First-principles data

formula; space group; system; functional; remark; result
Si(OSiH₃)(OH)₂–CH₃ + F⁻(aq) (Si–C cleavage, low-k OSG cluster model); -; 3 extra explicit H2O, [etchant] = 1 M, associative pathway; ωB97M-V/C-PCM//B3LYP-D4; this method missed its lab check; "free energy of the pre-reaction complex with respect to the isolated reactants at 25 °C 15.9 kJ mol⁻¹; activation free energy from the separated reactants to the first transition state (Si–F bond formation) at 25 °C 54.9 kJ mol⁻¹; relative Gibbs energy of the intermediate adduct (25 °C, separated reactants taken as zero) 38.9 kJ mol⁻¹; Gibbs energy at 25 °C of the second transition state, where the Si–C bond is cleaved and hydrogen is transferred, referenced to infinitely separated reactants 158.4 kJ mol⁻¹; relative Gibbs energy of the post-reaction complex (25 °C, separated reactants as zero) -67.6 kJ mol⁻¹"
Ag(111) + adatom; -; reaction Ag* + HI(g) + PMe3(g) → AgI(PMe3)(g) + 0.5 H2(g) at the added Ag atom (originally bonded to 3 Ag), A = 1.80 nm² per surface cell; RPBE//r²SCAN+rVV10; not checked against measurements; overall reaction energy, normalized per atom removed -1.28 eV
Ga-doped wurtzite AlN with Ga on 66.7% of cation sites; -; zero external stress, single Ga₃₂Al₁₆N₄₈ SQS cell, lowest-lying free (unconstrained) switching path found, 48-f.u. cell; HSE06 on r²SCAN+rVV10 geometries; -; calculated VBM–CBM gap (at the transition state) 3.7 eV
Mo; Im-3m; step along [-111] on the (211) surface, unreconstructed, one layer high, from the vicinal (312) surface with terraces 6.6 Å wide; LDA on rescaled PBEsol geometries; such dipoles came out smaller than the few measured ones; step-induced dipole moment μ per edge repeat (μ > 0 lowers the work function) -0.056 D
fluorinated wurtzite ZnO (101̄0) surface with an F coverage of 11.9 nm⁻²; -; ligand transfer F* + AlCl2(CH3) → Cl* + AlFCl(CH3), which hands Cl to a top Zn atom (originally bonded to 4 F and 1 O), A = 1.34 nm² per surface cell; transition-state theory on HSE06-D3(BJ)//r²SCAN+rVV10; "r2SCAN+rVV10 missed its lab check on barriers; a higher saddle may lie on the way; a lower path may exist; the products lie above the transition state; the surface is metastable, as it has a lower form"; "log10 of the kinetic constant in s⁻¹ for the adsorbed molecule passing over the barrier at 150 °C 11.4; log10 of the kinetic constant in s⁻¹ for the adsorbed molecule passing over the barrier at 250 °C 11.6; log10 of the kinetic constant in s⁻¹ for the adsorbed molecule passing over the barrier at 350 °C 11.7"
pristine TiN(100); -; "reaction SiMe2(tBu)(NMe2) → C8H20NSi* + H* (by C-H scission, with the H going to the surface's N; SiMe2(tBu)(NMe2) = (tert-butyl)(dimethylamino)dimethylsilane), slab cell with a surface area of 1.16 nm²"; r²SCAN+rVV10; not checked against measurements; ΔEr for forming the adsorbed products from the non-interacting reactants -0.19 eV
bare Ru(0001) slab; -; "reaction Ta(NtBu)(NMe2)3 → Ta(NtBu)(NMe2)2* + NMe2* (Ta(NtBu)(NMe2)3 = (tert-butylimido)tris(dimethylamido)tantalum) at a full inhibitor layer of aniline (bound by aniline → C6H6N* + ½ H2; 1.9 per nm²), cell footprint 1.57 nm², gas pressure set to 10 Pa"; transition-state theory on r²SCAN+rVV10; "not checked against measurements; from a constrained structure, not a true saddle; the product can fall back, so it assumes a further step that takes 1 s; with estimated vibrations"; "base-10 logarithm of the per-site net rate in s⁻¹ at 150 °C, assuming no competing reactions -8.1; base-10 logarithm of the per-site net rate in s⁻¹ at 250 °C, assuming no competing reactions -9.3; base-10 logarithm of the per-site net rate in s⁻¹ at 350 °C, assuming no competing reactions -10.8"
4H-SiC; -; Na incorporated on the C sublattice, 4H, C(h) site, q = +3, Na off-site in an interstitial-vacancy-like geometry, no phonon-carrier scattering, isotropic average; HSE06 (partly with r²SCAN force constants) + T-matrix and Boltzmann transport; "the same calculation in r2SCAN missed its lab check on dopants that give free carriers; the defect's scattering is probably a little low; from a small supercell, whose images affect the defect strongly"; "critical defect density nc for a 10% loss of lattice thermal conductivity (LTC) at room temperature 1.6e+18 cm⁻³; critical defect density nc for a 50% loss of lattice thermal conductivity (LTC) at room temperature 2.6e+19 cm⁻³"
amorphous Al2O3 between TaN(001) electrodes with 4.8 more O per nm²; -; "O atom (bonded to 1 Al at 1.75 Å and 1 Ta at 1.86 Å with an angle of 132°; 3.4 Å from the defect's centre; 2.0 Å into the amorphous Al2O3 from the electrode's outer plane) at an O vacancy (2.0 Å into the amorphous Al2O3 from the electrode's outer plane) in a stack"; PBEsol ΔSCF on r²SCAN geometries; "atoms' shifts narrowly missed their lab check; one small model of the interface; the stack has a lower, rebuilt form; a lower structure may be missing; the shift's zero is unsure by a few tenths of an eV"; "O 1s XPS chemical shift from the mean binding energy 3–5.5 Å from the metal electrode in defect-free amorphous Al₂O₃ -1.12 eV; frozen-orbital (initial-state) contribution to the O 1s BE shift relative to the mean line of defect-free amorphous Al₂O₃ at 3–5.5 Å from the metal 0.27 eV; final-state relaxation contribution to the O 1s BE shift relative to the average for atoms 3 to 5.5 Å from the metal in pristine amorphous Al₂O₃ -1.39 eV"
NiAl; Pm3̄m; B interstitial, energetically preferred site, B with 2 Ni and 4 Al neighbors; DFT (r2SCAN); -; "partial charge on boron from Bader analysis -1.70 e; B Bader volume 12.8 Å3"
amorphous Al₂O₃ film on amorphous In₃GaZn₂O₈; -; "In atom (bonded to 5 O at 2.10 to 2.25 Å; 0.7 Å into the amorphous In3GaZn2O8 from the interface) in a stack"; HSE06 ΔSCF; "atoms' shifts narrowly missed their lab check; one small model of the interface"; In 3d BE shift (reference: mean peak position inside the amorphous In₃GaZn₂O₈ film) 0.66 eV
wurtzite Al0.75Sc0.25N with B on 2.08% of the cation sites; -; stress-free, one quasi-random Al35Sc12BN48 cell; DFT (PBEsol); the same calculation in r2SCAN+rVV10 missed its lab check; kt² 18.3 %